Calculated properties

| compound | symmetry | system | experimental value | functional | remark | result |
|---|---|---|---|---|---|---|
| Si2=N• dangling bond near the Si₄O₅N₂/Si(001) interface | - | 3.7 Å into the amorphous Si4O5N2 from interface 2, total charge 0, reaction: N-H + H′2 → N-H′ + HH′ | - | r2SCAN+rVV10 + transition-state theory with a kT/h prefactor | one path at one site in one model; not checked against measurements | log10 of the zero-point-corrected forward rate per second (at 125 °C) -27.7; log10 of the zero-point-corrected forward rate per second (at 400 °C) -10.9; log10 of the zero-point-corrected reverse rate per second (at 125 °C) -25.6; log10 of the zero-point-corrected reverse rate per second (at 400 °C) -9.6 |
| amorphous oxide with a metal composition of In:Ga:Zn = 3:1:2 | - | O atom (bonded to 2 In, 1 Ga and 1 Zn at 1.88 to 2.23 Å), defect-free, melt-quenched sample 2 | - | HSE06 on r2SCAN geometries | such values missed their lab check; a learned potential made the glass | quadrupole coupling C_Q of ¹⁷O 3.24 MHz |
| reaction cyclo[CH2CH2CH2CH2CH2CH]* → cyclo[CH2CH2CH2CH2CHCH]* + H* on Al-terminated γ-TiAl(110) | - | - | - | rev-vdW-DF2 | not checked against measurements | reaction energy (each species adsorbed separately) -0.13 eV |
| niobium | Im-3m, no. 229 | interstitial O (Oᵢ) diffusion | - | PBEsol + harmonic transition-state theory on rescaled r2SCAN geometries and vibrations | the same calculation in r2SCAN missed its lab check on diffusivities | log10 of the diffusivity in m²/s (100 °C) -21.8; log10 of the diffusivity in m²/s (400 °C) -15.1; log10 of the diffusivity in m²/s (800 °C) -12.0; activation energy of diffusion (Arrhenius slope at 400 °C) 1.11 eV; log10 of the diffusion prefactor D0 in m²/s (400 °C) -6.8 |
| a-InGaZnO₄ model prepared by cooling at 3 K/ps | - | O atom (bonded to 1 In, 1 Ga and 1 Zn; 3.08 Å from the defect) at an O vacancy holding one H (charge -1; as H on metal; the missing O was bonded to 1 In, 1 Ga and 2 Zn; nearest metals Ga at 1.2 Å, Ga at 1.7 Å, Ga at 2.8 Å, Zn at 3.0 Å and In at 3.3 Å) | - | HSE06 on r2SCAN geometries | such values missed their lab check; a learned potential made the glass; it may ionize in a larger cell; metals trap two of the electrons, and in HSE06 such forms are almost never as stable as charge +1 | quadrupole coupling C_Q of ¹⁷O 5.46 MHz |
| aqueous Si-O scission with OH⁻ as the etching species (Si(OSiH₃)(OH)₂-OSiH₃ cluster for SiO₂) | - | microsolvated by 3 extra waters, 1 mol/L etchant, associative route | - | r2SCAN-D4/SMD//B3LYP-D4 | this method missed its lab check | Gibbs energy of the reactant complex relative to the separated reactants (25 °C) -21.2 kJ/mol; Gibbs energy of the first transition state relative to the separated reactants (Si-O forms and H transfer, 25 °C) 33.3 kJ/mol; Gibbs energy of the intermediate relative to the separated reactants (adduct, 25 °C) -0.2 kJ/mol; Gibbs energy of the second transition state relative to the separated reactants (Si-O breaks, 25 °C) 23.4 kJ/mol; Gibbs energy of the product complex relative to the separated reactants (25 °C) -26.5 kJ/mol |
| RuAl(100) slab with one O atom substituted at the Ru site 4.3 Å below its Al-terminated surface | - | relaxed O position: off-site | - | BEEF-vdW on rescaled rev-vdW-DF2 geometries | the same calculation in rev-vdW-DF2 missed its lab check on pure metals | substitution energy (O taken from gaseous H2O minus H2, Ru returned to solid Ru) 2.39 eV |
| dissociative electron capture by gaseous SiH₃F to give SiH₃⁻ and atomic fluorine | - | - | - | r2SCAN-D4//ωB97X-D3(BJ) | not checked against measurements | thermochemical threshold energy at 0 K 4.98 eV |
| aqueous-phase [Cr(SO₄)(H₂O)₅]+ | - | octahedral, quartet, ligand bound by 1 sulfuryl O; ligand, in any protonation state: sulfate | - | B3LYP-D4/C-PCM with 12 explicit outer waters | a structure keeps a stray imaginary mode | mean bond length from Cr to the ligand's sulfuryl O 1.972 Å; mean bond length from Cr to water 1.999 Å; number of hydrogen bonds donated to the outer waters 8; number of hydrogen bonds accepted from the outer waters 4 |
| amorphous indium zinc oxide with an atomic In:Zn ratio of 2:1 | - | O atom (bonded to 3 In at 2.13 to 2.16 Å), defect-free, melt-quenched sample 2 | - | HSE06 on r2SCAN geometries | such values missed their lab check; a learned potential made the glass | quadrupole coupling C_Q of ¹⁷O 5.31 MHz |
| molybdenum disilicide(211) surface | I4/mmm, no. 139 | outer planes as cut: Si/Mo/Si/Si at depths of 0.0/0.5/0.9/1.4 Å, axes: 3.2 × 3.2 × 7.9 Å | MoSi2 (I4/mmm): work function 4.73 eV | r2SCAN+rVV10//rev-vdW-DF2 | not checked against measurements | work function 4.59 eV |
| β-Si₃N₄(0001) with 6.0 NH₂/nm² and 6.0 NH/nm² | - | band of the symmetric N-H stretch of NH2 bonded to Si (one mode per cell) at the reacting site before the step N-HfCl3* + NH3 → N-HfCl2(NH2)* + HCl (earlier: HfCl4 binds at N-H and loses Cl as HCl), 1.5 nm² surface cell | - | PBEsol | - | mean length of the stretching bonds 1.019 Å |
| reaction cyclo[C(CHCH2)CCHCHCH]* → cyclo[C(CH)CCHCHCH]* + CH2* on Si-terminated IrSi(011) (axes b < a < c) | - | - | - | harmonic transition-state theory on optB88-vdW//rev-vdW-DF2 | the same calculation in rev-vdW-DF2 missed its lab check on barriers | log10 of the forward rate constant in s⁻¹ (200 °C) -0.1; log10 of the forward rate constant in s⁻¹ (300 °C) 2.4; log10 of the forward rate constant in s⁻¹ (400 °C) 4.1; log10 of the backward rate constant in s⁻¹ (300 °C, per site at unit coverages) 5.6 |
| zinc blende cadmium sulfide | F-43m, no. 216 | substitutional Sn impurity at the S site, under the most favourable growth conditions for the dopant, Δμ_Sn = 0 eV and Δμ_S = -1.61 eV relative to the elemental phases | - | r2SCAN with HSE06 band edges | the defect may not keep this charge in a larger cell; not checked against measurements | formation energy with Fermi level at valence band top (charge -2) 7.10 eV |
| (10-10) 180° domain wall in wurtzite Al₀.₅₈₃Sc₀.₄₁₇N | - | inversion domain boundary of zigzag IDB* type, one randomly generated alloy arrangement with 216 sites | - | HSE06 on r2SCAN+rVV10 geometries | not checked against measurements | wall energy 157 mJ/m²; mean barrier for the wall to move one step, held flat 231 mJ/m² |
| amorphous oxide with a metal composition of In:Ga:Zn = 5:1:3 | - | Zn atom (bonded to 4 O; 3.31 Å from the defect) at an O vacancy holding one H (charge -1; as H on metal; the missing O was bonded to 2 In, 1 Ga and 1 Zn; nearest metals Ga at 2.0 Å, In at 2.2 Å, In at 2.2 Å, Zn at 2.3 Å and In at 3.4 Å) | - | HSE06 on r2SCAN geometries | such values missed their lab check; a learned potential made the glass; it may ionize in a larger cell; metals trap two of the electrons, and in HSE06 such forms are almost never as stable as charge +1; the sign means little, as η is near 1 | quadrupole coupling C_Q of ⁶⁷Zn -16.7 MHz |
| fluorinated m-HfO₂(-111) slab with 18.3 F atoms per nm² of surface | - | C atom (bonded to 3 H and C) of intact adsorbed acetic acid, surface concentration Γ = 0.76 nm⁻² | - | HSE06 ΔSCF on r2SCAN+rVV10 geometries | not checked against measurements; the surface is metastable, as it has a lower form; a bond of the surface opens | core-level C 1s binding-energy shift (relative to C bonded to 3 H and C in gaseous AcOH) 0.37 eV |
| bare Ru(0001) slab | - | O atom (in MoO2; bonded to Mo, and to Ru of the surface) of the adsorbed product of the step MoO2Cl* → MoO2* + Cl* (earlier: MoO2Cl2 dissociates at its bond to Cl), surface concentration Γ = 0.99 nm⁻² | - | r2SCAN on r2SCAN+rVV10 geometries | the product may have lower forms | Bader charge of O (ground state) -0.93 e; Bader charge of O (with the core hole, counting its charge) -0.67 e; adsorbate's gain of Bader electrons with the core hole (which overstates the charge transfer) 0.85 |
| amorphous oxide with a metal composition of In:Ga:Zn = 1:3:6 | - | O atom (bonded to 1 In, 1 Ga and 2 Zn; 3.43 Å from the defect) at an O vacancy holding one H (charge +1; as H on metal; the missing O was bonded to 2 Ga and 1 Zn; nearest metals Ga at 1.8 Å, Zn at 2.3 Å, Ga at 2.3 Å, Zn at 3.1 Å and Ga at 3.1 Å) | - | HSE06 on r2SCAN geometries | such values missed their lab check; a learned potential made the glass | quadrupole coupling C_Q of ¹⁷O -2.64 MHz |
| a Ge dangling bond (backed by three Ge) near the interface of GeO2 on Ge(001) | - | 1.5 Å into the Ge from interface 2, total charge 0, reaction: Ge• + H2 → Ge-H + H | - | HSE06 | one path at one site in one model; the released atom ends up bonded, not free; not checked against measurements | energy of the transition state relative to the neutral dangling bond alone and H2 in the gas 1.12 eV; energy of the final state relative to the neutral dangling bond alone and H2 in the gas 1.01 eV; reaction energy from separated reactants to separated products 1.45 eV |
| Ta(NMe2)5 adsorbed on bare C54-TiSi2(001) | - | molecular adsorption, coverage 0.64 nm⁻² | - | rev-vdW-DF2 | not checked against measurements; the thin slab distorts; the surface is metastable, as it has a lower form; at best metastable, as a reacted form is lower in r2SCAN+rVV10 | adsorption energy (negative if bound) -1.46 eV |
| bare Co(0001) slab | - | Hf atom (in Cl3Hf; bonded to 3 Cl, and to 2 Co of the surface) of the adsorbed product of the step HfCl4 → HfCl3* + Cl*, surface concentration Γ = 1.19 nm⁻² | - | r2SCAN ΔSCF on r2SCAN+rVV10 geometries | its lab check passed, but had no case like this; its calibration, in a metal, may not carry over; the product may have lower forms; less sure for a transition metal in a compound | core-level Hf 4f7/2 binding energy (from the Fermi level, calibrated to one measured line) 15.78 eV |
| scandium-doped zinc blende GaN, 41.7 at.% on the cation sublattice | - | zero external stress, random alloy modelled by one Ga₂₈Sc₂₀N₄₈ SQS | - | r2SCAN+rVV10 | - | effective coordination number of Ga 4.0; mean bond length of Ga 1.967 Å; effective coordination number of Sc 4.0; mean bond length of Sc 2.078 Å; effective coordination number of N 3.9; mean bond length of N 2.005 Å |
| amorphous form of Ga₂O₃ | - | Ga atom (neighbours O at 1.82, 1.83, 1.88 and 1.96 Å; nearest metal Ga at 3.16 Å; 2.49 Å from the defect) at interstitial H (charge +1; as a hydroxyl; nearest metals Ga at 2.5 Å, Ga at 2.7 Å, Ga at 2.8 Å, Ga at 2.8 Å and Ga at 2.8 Å) | - | HSE06 on r2SCAN geometries | such values missed their lab check; a learned potential made the glass | quadrupole coupling C_Q of ⁷¹Ga 24.2 MHz; field-gradient asymmetry η 0.84 |
| Cu(111) with adsorbed SOCl₂ and no other surface species or termination layer | - | coverage 1.14 per nm², reacted: split into SO (on Cu) and 2 × Cl (on Cu), 2 S-Cl bonds opened | - | r2SCAN+rVV10 | - | shortest bond from adsorbate Cl to surface Cu 2.33 Å; shortest bond from adsorbate S to surface Cu 2.23 Å; shortest bond from adsorbate O to surface Cu 1.94 Å |
| bare Si(001)-2×1 surface | - | reaction Ge2H6(g) → Ge2H5* + H* (dissociative adsorption) at neighbouring atoms of two dimers in one row (bare Ge and bare Ge), 2.36 nm² supercell | - | transition-state theory on HSE06-D3(BJ)//r2SCAN+rVV10 | r2SCAN+rVV10 missed its lab check on barriers | log10 of the rate constant of crossing the barrier in s⁻¹ (from the adsorbed state, 800 °C) 10.0; log10 of the rate constant of crossing the barrier in s⁻¹ (from the adsorbed state, 1000 °C) 10.3 |
| Al₃Pt₂ | P-3m1, no. 164 | antisite Pt on the Al sublattice, Al 2d site | - | PBEsol + defect scattering theory | not checked against measurements; spin-orbit coupling would change it | residual resistivity in the dilute limit (averaged over directions) 22.8 μΩ cm per at.% |
| gas-phase reaction AlCl2(NEtMe) → AlCl2(NHMe) + C2H4 | - | - | - | r2SCAN-D4//PBE0-D3(BJ) | not checked against measurements | activation enthalpy at 298 K (one step) 292.5 kJ/mol |
| the reaction Rh(CH2CHCH2)2* + O* → Rh(CH2CHCH2)(CH2CHCH)* + OH* on Rh(111) | - | - | - | rev-vdW-DF2 | - | C-H distance in the transition state (breaking bond) 1.34 Å; H-O distance in the transition state (forming bond) 1.27 Å; magnitude of the transition state's imaginary frequency (rigid slab) 1407 cm-1; net Bader charge on the adsorbate in the transition state -0.63 e; zero-point correction to the forward barrier -0.16 eV |
| the gas-phase reaction AlCl2(NHiPr) → AlHCl2 + HN=CMe2 | - | - | - | transition-state theory on ωB97M-V//PBE0-D3(BJ) | not checked against measurements; the saddle lies below the separated products | log10 of the high-pressure rate constant in s⁻¹ (200 °C) -1.4; log10 of the high-pressure rate constant in s⁻¹ (300 °C) 1.1; log10 of the high-pressure rate constant in s⁻¹ (400 °C) 3.0 |
| reaction Mo(N(CH3)2)4(NH2)* → Mo(N(CH3)2)3(NH2)* + N(CH3)2* on Mo/N-terminated β-Mo2N(001) | - | - | - | rev-vdW-DF2 | this method puts whole depositions too far uphill | reaction energy (each species adsorbed separately) -1.02 eV |
| XeF2 adsorbed on TiN(111), with a full layer of NH in the places of the next N | - | coverage 1.08 per nm², reacted: split into Xe (unbound) and 2 × F (on Ti), 2 Xe-F bonds opened | - | r2SCAN+rVV10 | an idealized termination | net Bader charge on the adsorbate's original atoms -1.39 e; work function change on adsorption 1.46 eV |